DFT results

FeH10C8O12 (space group P-1) by r²SCAN+U+rVV10 → average spin moment per Fe atom including induced moments 4 Bohr magnetons
Fe4MgCu3O12 (space group Im-3) by r2SCAN → average spin moment per Fe atom including induced moments 4.24 Bohr magnetons
C8H18MnN16O6 (space group P-1) by r²SCAN+rVV10 → average spin moment per Mn atom including induced moments 5 Bohr magnetons
Li2VSiO5 (space group P4/nmm) by r²SCAN+U → average spin moment per V atom including induced moments 1 Bohr magnetons
Sr6YFeB6O18 (space group R-3) by r²SCAN+U → average spin moment per Fe atom including induced moments 5 Bohr magnetons
OsAg3Br8 (space group C222) by r2SCAN → average spin moment per Os atom including induced moments 2.44 Bohr magnetons
RbCrIO6 (space group C2) by r2SCAN → average spin moment per Cr atom including induced moments 2 Bohr magnetons
YFe(AsO4)2 (space group I-4m2) by r²SCAN+U → average spin moment per Fe atom including induced moments 5 Bohr magnetons
IrCrYO6 (space group P-31c) by r2SCAN → average spin moment per Cr atom including induced moments 2.36 Bohr magnetons, average spin moment per Ir atom including induced moments 2.31 Bohr magnetons
CoScSb (space group P63mc) by r2SCAN → average spin moment per Co atom including induced moments 0.91 Bohr magnetons
CoTlRbBr4 (space group P21/m) by r²SCAN+U+rVV10 → average spin moment per Co atom including induced moments 3 Bohr magnetons
MoTl2KF6 (space group Fm-3m) by r²SCAN+U → average spin moment per Mo atom including induced moments 3 Bohr magnetons
Cr2Ba2KF11 (space group I4/mmm) by r²SCAN+U → average spin moment per Cr atom including induced moments 3 Bohr magnetons
NiTlCl3 (space group P63/mmc) by r²SCAN+U → average spin moment per Ni atom including induced moments 2 Bohr magnetons
AuVZr2 (space group P4/mmm) by r2SCAN → average spin moment per V atom including induced moments 1.76 Bohr magnetons
Bi2EuS4 (space group Pnma) by r²SCAN+U → average spin moment per Eu atom including induced moments 6.98 Bohr magnetons
TiLiK2Br6 (space group P21/c) by r²SCAN+U+rVV10 → average spin moment per Ti atom including induced moments 1 Bohr magnetons
Li2IrF6 (space group P42/mnm) by r2SCAN → average spin moment per Ir atom including induced moments 1 Bohr magnetons
FeZnMg14O16 (space group Pmmm) by r2SCAN → average spin moment per Fe atom including induced moments 3.94 Bohr magnetons
FeK4O4 (space group P-1) by r²SCAN+U → average spin moment per Fe atom including induced moments 4 Bohr magnetons
Cr3CsSe3 (space group P63/m) by r2SCAN → average spin moment per Cr atom including induced moments 3.5 Bohr magnetons
RbMoS2O8 (space group P-3) by r²SCAN+U → average spin moment per Mo atom including induced moments 3 Bohr magnetons
Ba2MnScS5 (space group Cmc21) by r²SCAN+rVV10 → average spin moment per Mn atom including induced moments 4 Bohr magnetons
NiBa2PoO6 (space group C2/m) by r²SCAN+U → average spin moment per Ni atom including induced moments 2 Bohr magnetons